{"formula": "Sr2N", "sg": "R-3m, no. 166", "xc": "r2SCAN", "phonon-limited resistivity at 300 K along the best direction [μΩ cm]": 5.79}
{"formula": "H-type La2Si2O7", "xc": "HSE06", "theoretical least direct gap [eV]": 6.86, "theoretical band gap with spin-orbit coupling [eV]": 6.84}
{"formula": "Hf2Si", "sg": "I4/mcm, no. 140", "xc": "r2SCAN", "mean linear thermal expansion at 300 K in the full quasi-harmonic approximation by r2SCAN [10⁻⁶/K]": 7.1, "share of the positive part of the expansion at 300 K that modes with a negative Grüneisen parameter cancel, by r2SCAN [%]": 0.00, "mismatch between 21 × 10⁻⁶/K and the mean linear thermal expansion at 300 K by r2SCAN [10⁻⁶/K]": 14.1}
{"formula": "BaPt2Sb2", "sg": "C2/m, no. 12", "xc": "r²SCAN+rVV10", "magnetic moment [μB/atom]": 0.00}
{"formula": "LiNd6O4(BO3)3F2", "sg": "C2/c", "case": "(001) surface", "xc": "r2SCAN", "surface energy [J/m2]": 0.77}
{"formula": "beta-VO(SO4)", "sg": "Pnma", "xc": "r²SCAN+rVV10", "largest atomic moment [μB]": 0.72, "magnetisation [T]": 0.00, "lead of parallel spins over the best other order [meV per magnetic atom]": -3}
{"formula": "CuIn2AsS2", "sg": "Cm, no. 8", "xc": "DD-r²SCANH with spin-orbit coupling", "theoretical band gap [eV]": 0.77}
{"formula": "Y3Rh", "sg": "Pnma", "case": "(021) surface", "xc": "r2SCAN", "work function [eV]": 3.14}
{"formula": "Zn2SiTe4", "sg": "I-4", "xc": "HSEsol", "electronic permittivity": 8.50, "lowest optical vibration at Γ [cm⁻¹]": 60, "highest vibration at Γ, with the longitudinal shift [cm⁻¹]": 394}
{"formula": "Li3AgS2", "sg": "Ibam, no. 72", "xc": "r²SCAN+rVV10", "bulk modulus [GPa]": 43}
{"formula": "Zr6CuPb2", "sg": "P-62m, no. 189", "xc": "Eliashberg theory (on r²SCAN's linear response, with PBEsol's spin-orbit correction)", "product of λ and the phonons' mean square energy in r2SCAN, with any correction for spin-orbit coupling [meV²]": 102, "logarithmic mean energy of the phonons that couple in r2SCAN, with any correction for spin-orbit coupling [meV]": 11.6}
{"formula": "Ruddlesden-Popper Sr3Mo2O7", "xc": "r2SCAN", "magnetic moment [μB/atom]": 0.00}
{"formula": "MgTi3N4", "sg": "Cmmm, no. 65", "xc": "r2SCAN", "width of the hyperbolic range of photon energy [eV]": 0.00, "chroma C*": 10, "lightness L*": 51, "redness a*": 1, "yellowness b*": -10, "least plasma energy over polarisations [eV]": 4.97}
{"formula": "(NO2)PtF6", "sg": "Cmmm", "xc": "r2SCAN", "distance of the first peak above the first inflection [eV]": 0.5}
{"formula": "Ag3TaS4", "sg": "P-43m", "xc": "r2SCAN", "lattice thermal conductivity along a at 300 K by the Boltzmann equation in r2SCAN [W/(m K)]": 2.11, "lattice thermal conductivity along b at 300 K by the Boltzmann equation in r2SCAN [W/(m K)]": 2.11, "lattice thermal conductivity along c at 300 K by the Boltzmann equation in r2SCAN [W/(m K)]": 2.11, "free path beyond which half of the heat is carried at 300 K by the Boltzmann equation in r2SCAN [nm]": 80.4, "mean lattice thermal conductivity with one isotope of each element at 300 K by the Boltzmann equation in r2SCAN [W/(m K)]": 2.12, "share of the heat-carrying phonons' scattering that is by four-phonon collisions at 300 K by the Boltzmann equation in r2SCAN [%]": 37.1}
{"formula": "ScP3O9", "sg": "Cc, no. 9", "xc": "HSE06", "theoretical least direct gap [eV]": 7.39}